According to r²SCAN+D3(BJ)-ATM, trigonal Th2NAsO (P3m1, #156) (+0.5% equibiaxial strain in (0001)) has an energy relative to the unstrained structure of 0.749 meV per atom and a mean in-plane stress σ∥ (positive = tensile) of 1.202 GPa.
At the PET-MAD-S 1.6 (machine-learned potential) level, rhombohedral ScCuO2 (-3.6% uniaxial deformation along [0001]) shows an energy relative to the unstrained structure of 17.46 meV per atom and a uniaxial tensile stress (negative in compression) of -11.81 GPa.
At the DFT (r2SCAN) level, NaAlAsH (P63mc) (-2% uniaxial strain along [11-20]) shows an energy relative to the unstrained structure of 2.249 meV per atom and a uniaxial tensile stress (negative in compression) of -1.954 GPa.
At the SCAN level, 4H-germanium (+1.2% equibiaxial strain in (11-20)) shows an energy relative to the unstrained structure of 2.953 meV per atom and a mean in-plane stress σ∥ (positive = tensile) of 1.809 GPa.
According to DFT (PBEsol), monoclinic ordered ZnYCuAs1.5P0.5 (Cm, #8) (+2% equibiaxial strain in (001)) has an energy relative to the unstrained structure of 5.397 meV per atom and a mean in-plane stress σ∥ (positive = tensile) of 2.423 GPa.
At the PET-OMat-S (machine-learned potential) level, cubic CaPdF6 (Fm-3m, #225) (+3% equibiaxial strain in (111)) shows an energy relative to the unstrained structure of 4.448 meV per atom and a mean in-plane stress σ∥ (positive = tensile) of 1.325 GPa.
According to r²SCAN+D3(BJ), monoclinic MoSTe (Cm, #8) (+3% uniaxial deformation along [010]) has an energy relative to the unstrained structure of 8.813 meV per atom and a uniaxial tensile stress (negative in compression) of 4.133 GPa.
According to PET-OMat-S (machine-learned potential), LuCoIrGe2 (I-4m2) (+1.5% biaxial strain in the (001) plane, other dimensions held) has an energy relative to the unstrained structure of 7.033 meV per atom and a mean in-plane stress σ∥ (positive = tensile) of 4.361 GPa.
At the PET-MAD-S 1.6 (machine-learned potential) level, trigonal BaLa2Se3 (P-3m1, #164) (+3.6% [11-20]/[0001] shear strain) shows an energy relative to the unstrained structure of 5.692 meV per atom and a shear component of the stress tensor of 1.634 GPa.
At the DFT (PBEsol) level, β-cristobalite silicon dioxide (I-42d, #122) (+3% [110]/[001] shear strain) shows an energy relative to the unstrained structure of 0.945 meV per atom and a shear component of the stress tensor of 0.673 GPa.
At the EAM (force field) level, tetragonal WCo3Al2 (P4/mmm, #123) (+0.75% equibiaxial strain in (001)) (remark: doubtful: it relaxed to a cell whose proportions differ from the given one's by over 8%) shows an energy relative to the unstrained structure of 0.223 meV per atom and a mean in-plane stress σ∥ (positive = tensile) of 0.332 GPa.
At the CHGNet 0.3.0 (machine-learned potential) level, orthorhombic BaPbLu4O8 (Amm2, #38) (+1.5% equibiaxial strain in (001)) shows an energy relative to the unstrained structure of 3.516 meV per atom and a mean in-plane stress σ∥ (positive = tensile) of 2.473 GPa.
According to MACE-MPA-0 (machine-learned potential), V2Cr3 (I4/mmm) (+1% biaxial strain in the (110) plane, other dimensions held) has an energy relative to the unstrained structure of 4.134 meV per atom and a mean in-plane stress σ∥ (positive = tensile) of 5.259 GPa.
At the rVV10 level, rhombohedral Sn3SeS5 (R3, #146) (-1.5% uniaxial deformation along [11-20]) shows an energy relative to the unstrained structure of 1.680 meV per atom and a uniaxial tensile stress (negative in compression) of -1.490 GPa.
According to MACE-MPA-0 (machine-learned potential), SrInClBr2 (P21/m) (+2.4% biaxial strain in the (001) plane) has an energy relative to the unstrained structure of 2.818 meV per atom and a mean in-plane stress σ∥ (positive = tensile) of 0.489 GPa.
At the PET-OMat-S (machine-learned potential) level, tetragonal ScZrRuCo (P4mm, #99) (+1.2% equibiaxial strain in (100)) shows an energy relative to the unstrained structure of 4.153 meV per atom and a mean in-plane stress σ∥ (positive = tensile) of 3.285 GPa.
At the DFT (r2SCAN) level, SrNbNO2 (I4cm) (+1% uniaxial strain along [110], other dimensions held) shows an energy relative to the unstrained structure of 1.192 meV per atom and a uniaxial tensile stress (negative in compression) of 2.832 GPa.
At the DFT (r2SCAN) level, GaAl3SbAs3 (R3m) (-2.4% uniaxial strain along [1-100]) shows an energy relative to the unstrained structure of 4.909 meV per atom and a uniaxial tensile stress (negative in compression) of -2.673 GPa.
According to PET-OMat-S+D3(BJ) (machine-learned potential), rhombohedral LiCuHfBr6 (R3, #146) (+0.75% [1-100]/[0001] shear strain) has an energy relative to the unstrained structure of 0.031 meV per atom and a shear component of the stress tensor of 0.047 GPa.
According to mBEEF, tetragonal Ga2AlN3 (I-4m2, #119) (-2.25% equibiaxial strain in (110)) has an energy relative to the unstrained structure of 11.99 meV per atom and a mean in-plane stress σ∥ (positive = tensile) of -7.507 GPa.
At the DFT (LDA) level, triclinic AgCuCdSnSeS3 (P1, #1) (-1.5% equibiaxial strain in (010)) shows an energy relative to the unstrained structure of 2.266 meV per atom and a mean in-plane stress σ∥ (positive = tensile) of -1.077 GPa.
At the SevenNet-0+D3(BJ) (machine-learned potential) level, tetragonal Y2SiMoO8 (I-4, #82) (-1.2% equibiaxial strain in (001)) shows an energy relative to the unstrained structure of 3.058 meV per atom and a mean in-plane stress σ∥ (positive = tensile) of -3.519 GPa.
According to DFT (r2SCAN), monoclinic YInSc2Al2N6 (Cm, #8) (+1.5% [001]/[010] shear strain) has an energy relative to the unstrained structure of 1.328 meV per atom and a shear component of the stress tensor of 2.546 GPa.
At the DFT (r2SCAN) level, monoclinic ordered Al1.5Ga0.5O3 (Pc, #7) (-2% uniaxial deformation along [010]) shows an energy relative to the unstrained structure of 4.548 meV per atom and a uniaxial tensile stress (negative in compression) of -8.613 GPa.